Calculated properties

InGa₂TeSe₂ [P1], iodine-on-selenium substitution (I_Se) (site 4 of 4), site fraction 1/12 by r2SCAN+D3(BJ)-ATM (remark: doubtful) => substitution energy E_sub 1.37 eV